formula; space group; theory; remark; net moment [μB per atom]
CsSb3F10; C2/m; r²SCAN+rVV10; -; 0.0
Sc2B3C5; Pmc2_1, no. 26; DFT (PBE); -; 0.0
AlScMgO4; R3m, no. 160; DFT (r2SCAN); -; 0.0
CuNa4O2I2; Ibam, no. 72; DFT (r2SCAN); -; 0.0
alpha-ThCl4; -; DFT (r2SCAN); -; 0.0
Sr2CoTaO6; Fm-3m; DFT (r2SCAN); -; 0.0
Mn4Li3O7; R3, no. 146; DFT (r2SCAN); -; 0.5
K3As7; R3m; r²SCAN+rVV10; -; 0.0
La2GeICl; R3m, no. 160; r²SCAN+D4; -; 0.0
BeNi4B; I422, no. 97; DFT (r2SCAN); -; 0.0
Cr5Li13O18; C2/c, no. 15; r²SCAN+U+rVV10; the magnetic order is undecided; 0.2
CuS2; Pnnm, no. 58; DFT (r2SCAN); -; 0.0
Ir5WBaB2; P4/mmm, no. 123; DFT (PBE); -; 0.0
LiMnO2; I-42d; r²SCAN+U; -; 0.0
TiCu3Se3I; R3m, no. 160; DFT (PBE); -; 0.0
SrFeBe2H8; P-3m1; DFT (r2SCAN); -; 0.0
Al2SrSi2; P4/nmm, no. 129; DFT (r2SCAN); -; 0.0
RbAs4O6I; P6/mmm; r²SCAN+rVV10; -; 0.0
In2RhLi2; R-3m, no. 166; DFT (r2SCAN); -; 0.0
Cs3SrTlPb3; P21/m; DFT (r2SCAN); -; 0.0
Nb2LaCsO7; P4/mmm, no. 123; r²SCANh; -; 0.0
Cr2CsOF5; I4_1md, no. 109; DFT (PBE); -; 0.0
MoO3; Pm; r²SCAN+rVV10; -; 0.0
C2N2Cl2; Immm, no. 71; r²SCAN+D4; -; 0.0
Rb4I3Br; Pm-3m; r²SCAN+rVV10; -; 0.0
Gd2ONF; P3m1, no. 156; DFT (r2SCAN); -; 0.0
TlAgF2; P4/mmm; DFT (r2SCAN); -; 0.0
KCuMnS2; I-4m2; DFT (PBE); -; 0.0
GaInSrAs2; P-3m1, no. 164; r²SCAN+rVV10; -; 0.0
BaAg2Te2; Pnma, no. 62; DFT (r2SCAN); -; 0.0
Pm2O3; C2/m, no. 12; DFT (r2SCAN); 4f moments left out; 0.0
Si2SeS3; P222_1, no. 17; r²SCANh; -; 0.0